DFT results

HfPdNiAl (space group P-6m2), neutral Al-on-Pd antisite, 32-atom cell, from the pure elements | optB88-vdW (remark: doubtful: it includes the strain energy of another functional's geometry) | defect formation energy 0.87 eV
La$_{5}$Pb$_{3}$Se (space group P6$_{3}$/mcm), Se$_{\mathrm{Pb}}^{0}$, vs. pure elements, 36 atoms/cell | GGA-PBEsol | defect formation energy -1.64 eV
Ni2AuZn (space group P4/mmm), neutral Zn-on-Au antisite, 32-atom cell, from the pure elements | SevenNet-0 (machine-learned potential) | defect formation energy -0.62 eV
Cd$_{2}$Zn$_{4}$S$_{3}$Se$_{3}$ (space group Pm), V$_{\mathrm{Zn}}^{0}$ (site 2 of 4), vs. pure elements, 24 atoms/cell | r²SCAN+D4 | defect formation energy 4.04 eV
MgCd$_{5}$Te$_{6}$ (space group P2), Mg$_{\mathrm{i}}^{0}$, vs. pure elements, 24 atoms/cell | MACE-MPA-0 (machine-learned potential) | defect formation energy 1.06 eV
ZrNi$_{2}$Cu (space group I4/mmm), Zr$_{\mathrm{Ni}}^{0}$, vs. pure elements, 32 atoms/cell | GGA-PBEsol | defect formation energy 1.97 eV
Ca$_{3}$Ag$_{3}$As$_{2}$Sb (space group P31m), Ag$_{\mathrm{Ca}}^{0}$, vs. pure elements, 27 atoms/cell | DFT-LDA (remark: doubtful: it includes the strain energy of another functional's geometry) | defect formation energy 3.29 eV
SrFeCr$_{2}$O$_{8}$ (space group P$\bar{3}$m1), Sr$_{\mathrm{i}}^{0}$, vs. pure elements, 36 atoms/cell | r²SCAN (remark: doubtful) | defect formation energy -5.11 eV